formula, space group, case, method, result
silicon carbide, "R-3m, #166", -0.8% [11-20] uniaxial strain, GFN1-xTB (tight binding), minimum optical phonon frequency ω_min at the Γ point (imaginary modes negative) 202.4 cm-1
Ta2W2C3N, Fmm2, -1.5% biaxial strain in the (001) plane, GGA-PBE, cell volume per atom 10.7 A^3/atom
tetragonal YOCl, P4/nmm, +3.38% shear strain between [001] and [100], GGA-PBE, minimum optical phonon frequency ω_min at the Γ point (imaginary modes negative) 82.01 cm-1; average high-frequency dielectric constant 4.255; polarization-averaged long-wavelength refractive index 2.063
TaNbP2, P-6m2, +1.5% biaxial strain in the (0001) plane, GGA-PBEsol, cell parameter a 3.338 Å; lattice constant c 6.569 Å; volumetric mass density 8.797 g/cm³; mean NN distance 2.531 Å; shortest Nb–neighbor distance in the first coordination shell 2.530 Å; longest Nb bond length in the first coordination shell 2.530 Å